First-principles data

Calculations on the (100) face of PdTl2Br2Cl4 (space group I4/mmm) (d_slab = 13.9 Å) with vdW-DF-C09 yield an electron affinity of 6.29 eV.
Calculations on Sb_Pt (next to 6 S) in a sheet of Pt3SeS5 (1/9 substitution) with r2SCAN (remark: doubtful) yield an electron affinity of 4.57 eV.
With PBEsol, we obtain for the (100) face of RbCuO2 (space group C2/c) (d_slab = 15.9 Å) an electron affinity of 4.47 eV.
With HSE06, we obtain for the (100) surface of RbCl3 (space group P-1) (22.0 Å film) an electron affinity of 3.84 eV.
Calculations on the (001) face of AgBO2 (space group C2/c) (d_slab = 7.6 Å) with r2SCAN yield an electron affinity of 4.13 eV.
Calculations on a two-dimensional (2D) nanosheet of NbS3-I (space group P-1) (1-layer-thick film) with r2SCAN+D3(BJ) yield an electron affinity of 4.40 eV.
With BLYP+D3, we obtain for the (010) face of LiLa2O3H (space group Immm) (d_slab = 5.6 Å) an electron affinity of 1.46 eV.
With PBEsol, we obtain for the (010) face of CuHgSI (space group Pna2_1) (d_slab = 8.3 Å) an electron affinity of 4.21 eV.
With HISS+SOC, we obtain for the (001) face of IrInO4 (space group P2/c) (d_slab = 10.6 Å) (remark: doubtful) an electron affinity of 6.03 eV.
Calculations on the (001) face of FeTeO3F (space group P2_1/c) (d_slab = 6.2 Å) with r2SCAN+rVV10 (remark: not the ground state) yield an electron affinity of 4.47 eV.
Calculations on the (11-20) surface of KIrS2 (space group P-3m1) (11.0 Å film) with HSE06 yield an electron affinity of 2.50 eV.
With LDA, we obtain for the (11-20) face of Ca3SeC3 (space group P-6m2) (d_slab = 6.1 Å) an electron affinity of 3.22 eV.
Calculations on a two-dimensional (2D) nanosheet of SnSSe (space group C2/c) (1-layer-thick film) with r2SCAN+rVV10 yield an electron affinity of 5.17 eV.
Calculations on Ni_Rh in a sheet of RhSbS3 (1/8 substitution) with HISS (remark: doubtful) yield an electron affinity of 5.90 eV.
With HSE06, we obtain for the (11-20) surface of Pb4SnSSe4 (space group R3m) (4.3 Å film) an electron affinity of 3.03 eV.
Calculations on the (100) face of CuMnBiSe3 (space group P2_1/m) (d_slab = 15.1 Å) with r2SCAN (remark: not the ground state) yield an electron affinity of 4.17 eV.
With HSEsol, we obtain for the (100) face of MgTe (space group P4_2/mnm) (d_slab = 3.9 Å) an electron affinity of 2.76 eV.
Calculations on the (100) surface of CaAg2SiSe4 (space group I222) (14.1 Å film) with rev-vdW-DF2 yield an electron affinity of 4.87 eV.
With LDA, we obtain for the (0001) face of Na3Bi (space group P-3c1) (d_slab = 14.4 Å) an electron affinity of 3.07 eV.
Calculations on the (11-20) surface of InAlPSb (space group P3m1) (10.6 Å film) with r2SCAN yield an electron affinity of 3.87 eV.
With PBEsol, we obtain for the (11-20) surface of Cd2HgO3 (space group R-3m) (5.1 Å film) an electron affinity of 4.73 eV.
Calculations on the (11-20) face of GaB3N3P (space group P3m1) (d_slab = 4.3 Å) with r2SCAN yield an electron affinity of 4.43 eV.
Calculations on the (001) face of Ba3Si2As4 (space group C2/c) (d_slab = 6.5 Å) with r2SCAN yield an electron affinity of 2.66 eV.
With HSE06, we obtain for the (010) face of TiCu3O4 (space group Cm) (d_slab = 5.9 Å) an electron affinity of 6.05 eV.